1. Ag₃Sn₅ (space group Pmmm): DFT (PBEsol) (remark: without LO-TO splitting) ω_max(Γ) 125 cm-1
2. Hg2MgTe3 (space group I4/mmm): HSE06 hybrid DFT (remark: without LO-TO splitting) ω_max(Γ) 152 cm-1